Simulation summary

Formula & Space group & System & Functional & Remark & Result \\
\hline
ScPd$_3$ & Pm-3m, No. 221 & cell parameters taken from LaPd$_3$ & r2SCAN+rVV10 & doubtful & D(E) averaged from about 0.2 eV below to about 0.2 eV above E$_F$ 0.565 states/eV per atom \\
TaNiSi$_2$ & P4/mmm, No. 123 & - & WC & - & D(E) averaged from about 0.2 eV below to about 0.2 eV above E$_F$ 0.621 states/eV per atom \\
ordered Sr$_{0.5}$Ca$_{0.5}$RuO$_3$ & Imm2, No. 44 & +1% [100] uniaxial strain & PBEsol & - & D(E) averaged from about 0.2 eV below to about 0.2 eV above E$_F$ 0.559 states/eV per atom; spin polarization near E$_F$ -22.02 %; largest local spin magnetic moment μ$_{spin}$ 1.213 Bohr magnetons; strain energy 0.631 meV per atom; uniaxial stress (tension positive) 1.849 GPa \\
Hf$_2$TaSe$_6$ & - & free-standing 2D crystal, +0.8% in-plane biaxial strain & LDA & - & D(E) averaged from about 0.2 eV below to about 0.2 eV above E$_F$ 0.344 states/eV per atom \\
FeSe & - & free-standing 2D crystal & PBE & doubtful & D(E) averaged from about 0.2 eV below to about 0.2 eV above E$_F$ 0.695 states/eV per atom \\
NbWSe$_3$Te & P3m1, No. 156 & +1% [1-100] uniaxial strain & r2SCAN+D3(BJ) & - & D(E) averaged from about 0.2 eV below to about 0.2 eV above E$_F$ 0.522 states/eV per atom; strain energy 0.978 meV per atom; uniaxial stress (tension positive) 1.486 GPa \\
Cd$_2$Bi & P6$_3$/mmc, No. 194 & - & r2SCAN+SOC & doubtful & D(E) averaged from about 0.2 eV below to about 0.2 eV above E$_F$ 0.496 states/eV per atom \\
MgCdGe & I-4m2, No. 119 & - & PBEsol & - & D(E) averaged from about 0.2 eV below to about 0.2 eV above E$_F$ 0.461 states/eV per atom; average electron speed at the Fermi level 8.651 10⁵ m/s \\